[optB88-vdW//rev-vdW-DF2] SiH2I2* dissociating to SiHI2* + H* on Ni/Si-terminated NiSi(111) at 1.9 acac/nm², 1.54 nm² cell, acac: acetylacetonate (remark: not checked against measurements): ΔE_rxn (species adsorbed separately) = -1.04 eV
[RPBE//rev-vdW-DF2] elementary step NH3(ad) → NH2(ad) + H(ad) on acac-modified Mo(321) (ligand density 1.8 nm⁻²), 1.67 nm² cell, acac: acetylacetonate (remark: not checked against measurements; the layer has a lower arrangement that the search missed): ΔE_rxn (species adsorbed separately) = -0.74 eV
[r2SCAN+rVV10//rev-vdW-DF2] splitting of AlH2(CH3)* into AlH2* and CH3* on the Ni2Al3(10-11) surface with aluminum as the outermost layer (remark: this method puts whole depositions too far uphill): ΔE_rxn (species adsorbed separately) = 0.10 eV
[rev-vdW-DF2] CF4* → CF3* + F* on Pt(111) (remark: not checked against measurements): ΔE_rxn (species adsorbed separately) = 0.44 eV
[r2SCAN+rVV10//rev-vdW-DF2] the reaction Al(CH3)* + H* → Al* + CH4* on Rh(100) (remark: this method puts whole depositions too far uphill): ΔE_rxn (species adsorbed separately) = 0.46 eV
[r2SCAN+rVV10//rev-vdW-DF2] reaction cyclo[CCHCHCHCH]* → CHCHCHCHC* on Si-terminated hexagonal MoSi2(10-11) (remark: not checked against measurements): ΔE_rxn (species adsorbed separately) = -0.27 eV
[RPBE//rev-vdW-DF2] reaction Al(dmap)Cl* → AlCl* + dmap* on Al/Cu-terminated θ-CuAl2(101), dmap: 1-dimethylamino-2-propoxide (remark: this method puts whole depositions too far uphill): ΔE_rxn (species adsorbed separately) = 0.64 eV
[rev-vdW-DF2] CH3F* → CH3* + F* on Ir(100) (remark: not checked against measurements): ΔE_rxn (species adsorbed separately) = -0.79 eV
[HSE06-D3(BJ)//r2SCAN+rVV10] (110) NiF2, ligand transfer F* + AlCl(CH3)2 → Cl* + AlF(CH3)2, which hands Cl to a top Ni atom (originally bonded to 5 F), 1.20 nm² cell (remark: not checked against measurements; the ligand ends on another atom): ΔE_rxn (separated reactants → separated products) = -0.54 eV
[r2SCAN+rVV10//rev-vdW-DF2] acetylacetonate release SiCl2OC(CH3)(CHC(CH3)(O))* → acac* + SiCl2* on mixed Co/Si-terminated CoSi2(110), acac: acetylacetonate (remark: not checked against measurements): ΔE_rxn (species adsorbed separately) = 0.28 eV
[RPBE//rev-vdW-DF2] decomposition of adsorbed SiCl2CH3 to adsorbed SiClCH3 and adsorbed Cl on silicon-terminated HfSi(210) (indexed with b < c < a) (remark: not checked against measurements): ΔE_rxn (species adsorbed separately) = -0.36 eV
[HSE06-D3(BJ)//r2SCAN+rVV10] clean (10-10) AlN, reaction Si2H6(g) → SiH3* + SiH3* (dissociative adsorption; SiH3 goes to the N atom and SiH3 to the Al atom) at two bonded surface atoms (bare Al and bare N), 1.23 nm² cell (remark: not checked against measurements; other bonds change too): energy change on forming the product from the separated reactants = -3.08 eV
[RPBE//r2SCAN+rVV10] Ta(110) with 7.3×10¹⁴ F/cm² on its terrace, etch step *TaF3 + *F → TaF4(g) (the Ta is an adatom, and takes F from the terrace), 1.23 nm² cell (remark: not checked against measurements; its electronic state is in doubt; the open-shell product is less sure): ΔE_rxn (to separated products) = 1.19 eV
[RPBE//r2SCAN+rVV10] amorphous SiO2 with 4.1 OH/nm², reaction O-H* + O-Ni(acac)* → (O)2Ni* + Hacac (later ligand exchange; following O-H* + Ni(acac)2 → O-Ni(acac)* + Hacac; the grafted Ni is bonded to one O, one OH and one Si of the surface), 1.45 nm² cell (remark: not checked against measurements; a second program differs on some of this step's energies; a structure isn't fully relaxed; its electronic state is in doubt; one patch of a glass that a learned potential made): reaction energy with products at infinite separation = 2.08 eV, desorption energy of the volatile product = 1.41 eV
[RPBE//rev-vdW-DF2] Al(C2H5)3Cl* + NiCl* → Al(C2H5)2Cl* + Ni(C2H5)Cl* step on the (100) surface of NiAl with Al termination (remark: this method puts whole depositions too far uphill): ΔE_rxn (species adsorbed separately) = -0.54 eV
[optB88-vdW//rev-vdW-DF2] the reaction CH3CH2I* → C2H5* + I* on Ru(0001) precovered with 0.6 cymene per nm², 1.59 nm² cell, cymene: p-cymene (remark: not checked against measurements): ΔE_rxn (species adsorbed separately) = -1.42 eV
[r2SCAN+rVV10//rev-vdW-DF2] reaction Si3H8* + Cl* → SiH3SiH2SiH2* + HCl* on Ru/Si-terminated CsCl-type RuSi(110) precovered with 7.2 Cl per nm², 0.97 nm² cell (remark: not checked against measurements; the surface itself rearranges; the layer rearranges into a higher form than its reference, and a lower one may exist; it may split as it lands; an adsorbed state may be short-lived): ΔE_rxn (species adsorbed separately) = 1.09 eV
[HSE06-D3(BJ)//r2SCAN+rVV10] Si(100)-2×1 with the dangling bond of every dimer atom saturated by one H, etch step (*Si)2(*SiH)SiH + H(g) → (*Si)2SiH2 + *SiH (H• breaking the Si-Si dimer bond; doped with P; P in place of a subsurface Si, two bonds from the site), 1.18 nm² cell (remark: not checked against measurements; a state is metallic, and so sensitive to the k-mesh; for very heavy doping, and the dopant's effect is uncertain by about 0.1 eV; its electronic state is in doubt): energy of reaction (infinitely separated reactants to product) = -1.83 eV
[rev-vdW-DF2] reaction C2H2* → 2 CH* on Al/Cu-terminated η2-CuAl(001) (axes b < c < a) (remark: not checked against measurements): ΔE_rxn (species adsorbed separately) = 0.28 eV
[r2SCAN+rVV10] RuAl(110) with 9.0 F per nm² on its terrace, etch step *RuF3 + *F → RuF4(g) (the Ru is an adatom, and takes F from the terrace), 1.00 nm² cell (remark: not checked against measurements; other bonds change too; r2SCAN+rVV10's magnetism here may be an artefact; the initial surface has a lower form; the open-shell product is less sure): ΔE_rxn (to separated products) = 4.92 eV
[r2SCAN+rVV10//rev-vdW-DF2] the reaction AlH(CH3)2* → AlH(CH3)* + CH3* on Al/Sc-terminated Al3Sc(111) precovered with 3.0 (Cp) per nm², 2.03 nm² cell (remark: this method puts whole depositions too far uphill; the surface itself rearranges; may include a further rebuilding of the surface): ΔE_rxn (species adsorbed separately) = -0.29 eV
[rev-vdW-DF2 on r2SCAN+rVV10 geometries] a-CaMgSi2O6, reaction Si-O + HF → Si-F + H-O of one molecule with one Si-O bond, at one 1.62 Å bond picked for a low transition state, with the attacked Si bonded to 4 O, and the leaving O to 1 Si and 2 Mg at angles of 110° and 120° to the bond (remark: the same calculation in r2SCAN+rVV10 missed its lab check on reaction energies; a learned potential made the glass; other bonds change too; the search is unsure in glasses with a metal; the attacked bond doesn't fully break): net reaction energy E_rxn (reference: molecule in vacuum and empty glass matrix, negative values favorable) = -0.64 eV
[optB88-vdW//rev-vdW-DF2] HfH(NH2)F(a) → HfHF(a) + NH2(a), HfN(100), Hf/N termination (remark: this method puts whole depositions too far uphill): ΔE_rxn (species adsorbed separately) = 0.74 eV
[r2SCAN+rVV10//rev-vdW-DF2] the reaction CN* → C* + N* on Al-terminated D023-ZrAl3(110) (remark: not checked against measurements): ΔE_rxn (species adsorbed separately) = -0.56 eV
[rev-vdW-DF2//r2SCAN+rVV10] Cl-terminated Si0.5Ge0.5(100)-(2×1) with one Cl per dimer atom, etch step (*Ge)2SiCl2 → the surface without it + SiCl2(g) (SiCl2 leaving; once the site has reacted with 1 HCl), at the Si that starts bonded to Cl at 2.05, Cl at 2.07, Ge at 2.40 and Ge at 2.41 Å, whose 2.41 Å bond breaks, whose 2.40 Å bond breaks, 1.22 nm² cell (remark: not checked against measurements; includes the strain of a crowded layer; one random arrangement of the alloy): ΔE (adsorbed products, before desorption) = 1.16 eV
[r2SCAN+rVV10] amorphous SnO2, reaction Sn-O + HBr → Sn-Br + H-O of one molecule with one Sn-O bond, mean over 3 typical bonds (remark: this method missed its lab check on reaction energies; a learned potential made the glass; the search is unsure in glasses with a metal; many such bonds gave no path; at some sites it includes a lasting rearrangement of the glass): net reaction energy E_rxn (reference: molecule in vacuum and empty glass matrix, negative values favorable) = 2.29 eV
[r2SCAN+rVV10] amorphous InGaZnO4 with 6.9 OH/nm², reaction O-SnBr3* + H2O → O-SnBr2(OH)* + HBr (co-reactant's ligand exchange; following O-H* + SnBr4 → O-SnBr3* + HBr; the grafted Sn is bonded to three O of the surface), 1.16 nm² cell (remark: not checked against measurements; one patch of a glass that a learned potential made; other bonds change too): ΔE_rxn from the separated reactants to the separated products = 0.81 eV, reaction energy from separated reactants to adsorbed products, before desorption = 0.41 eV, desorption energy of the volatile product = 0.40 eV